Calculated properties

| compound | symmetry | system | functional | remark | result |
|---|---|---|---|---|---|
| one Al atom on a free-standing trigonal-prismatic (1H) WS2 monolayer missing one S atom from its upper face | - | - | rev-vdW-DF2 on r2SCAN+rVV10 geometries | the same calculation in r2SCAN+rVV10 missed its lab check | binding energy (at its deepest site, against the free atom, positive if bound) 2.21 eV; energy relative to the free atom (at the transition state for passing through) 2.67 eV; energy relative to an adatom on the pristine sheet (at its deepest site) -1.17 eV; energy relative to an adatom on the pristine sheet (at the transition state for passing through) 3.71 eV |
| Cu (copper) | Fm-3m, cubic | pair of substitutional Mo and S atoms on the Cu sublattice, 108-site supercell, 3.92 Å apart, on lattice sites 3.57 Å apart, sharing no host neighbours | RPBE on rescaled r2SCAN geometries | the same calculation in r2SCAN missed its lab check on indium's pairs in Cu and Ag; the interaction reaches far, so further shells and periodic images may matter | binding energy (positive if they attract) -0.093 eV |
| Ta adatom on pristine freestanding monolayer h-BN | - | - | rev-vdW-DF2 on r2SCAN+rVV10 geometries | the same calculation in r2SCAN+rVV10 missed its lab check | binding energy (at its deepest site, against the free atom, positive if bound) 0.67 eV; energy relative to the free atom (at the transition state for passing through) 2.77 eV |
| one Ni atom on a free-standing trigonal-prismatic (1H) TaS2 monolayer missing one S atom from its upper face | - | - | r2SCAN+rVV10 on rev-vdW-DF2 geometries | this method missed its lab check; noisy, as this method makes the sheet falsely magnetic | binding energy (at its deepest site, against the free atom, positive if bound) 4.36 eV; energy relative to the free atom (at the transition state for passing through) -2.12 eV; energy relative to an adatom on the pristine sheet (at its deepest site) -0.36 eV; energy relative to an adatom on the pristine sheet (at the transition state for passing through) 1.87 eV |